| Crystal | Space group | Functional | Superconducting temperature at other mu star (0.10) [K] | Superconducting temperature at other mu star (0.16) [K] |
|---|---|---|---|---|
| IrO2 | P42/mnm | PBEsol + spin-orbit coupling | 0.00 | 0.00 |
| Ge5Te6 | R-3m | r2SCAN meta-GGA | 4.8 | 3.0 |
| RhIrAl2 | Fm-3m | PBEsol + spin-orbit coupling | 0.00 | 0.00 |
| YPdGa2 | Cmcm | r2SCAN meta-GGA | 0.36 | 0.00 |
| La3Mg3In8 | Immm | r2SCAN meta-GGA | 0.15 | 0.00 |
| LaPdAu4 | P-6m2 | r2SCAN meta-GGA | 1.4 | 0.67 |
| tetragonal Nb4N3 | - | r2SCAN meta-GGA | 13 | 8.3 |
| CaAu2Si2 | I4/mmm | PBEsol + spin-orbit coupling | 0.36 | 0.00 |
| Mg2AgAu4Zn | P4/mmm | PBEsol + spin-orbit coupling | 0.18 | 0.00 |
| Cu8Si | I4/mmm | r2SCAN meta-GGA | 0.00 | 0.00 |
| YMgIn | P-62m | r2SCAN meta-GGA | 0.00 | 0.00 |
| CsCl-type ScAg | - | r2SCAN meta-GGA | 0.42 | 0.00 |
| fluorite-type PtSn2 | Fm-3m | r2SCAN meta-GGA | 0.15 | 0.00 |
| LaIrGe | I4_1md | r2SCAN meta-GGA | 0.23 | 0.00 |
| LaPt2B | P6_222 | r2SCAN meta-GGA | 0.00 | 0.00 |
| Co2Pd2AsP | P4mm | r2SCAN meta-GGA | 0.00 | 0.00 |
| Sr2N | R-3m | r2SCAN meta-GGA | 0.00 | 0.00 |
| SrYSn6 | P4/mmm | PBEsol + spin-orbit coupling | 3.5 | 1.9 |
| Y3Rh3Ga8 | Immm | r2SCAN meta-GGA | 2.9 | 1.1 |
| Ni3In2S2 shandite | - | r2SCAN meta-GGA | 0.00 | 0.00 |
| Sc8Te | P-62m | r2SCAN meta-GGA | 0.48 | 0.00 |
| LaMg7Zn5 | Imm2 | r2SCAN meta-GGA | 0.00 | 0.00 |
| Hf4Al3 | P6/mmm | r2SCAN meta-GGA | 0.00 | 0.00 |
| Ti5GaAl4 | P4/mmm | r2SCAN meta-GGA | 0.69 | 0.00 |
| SrRh6As4 | P-6m2 | r2SCAN meta-GGA | 1.2 | 0.26 |
| ThPd2Ge2 | I4/mmm | r2SCAN meta-GGA | 1.2 | 0.36 |
| KCu4S3 | P4/mmm | r2SCAN meta-GGA | 0.00 | 0.00 |
| BaPtIn2 | Cmcm | PBEsol + spin-orbit coupling | 0.11 | 0.00 |
| Y2Ni2Sn | Immm | r2SCAN meta-GGA | 0.60 | 0.00 |
| Pd5Au2In | I4/mmm | r2SCAN meta-GGA | 0.00 | 0.00 |
| beta-tin | - | PBEsol + spin-orbit coupling | 3.7 | 2.1 |
| LaAu3In4 | P4/mmm | r2SCAN meta-GGA | 1.4 | 0.53 |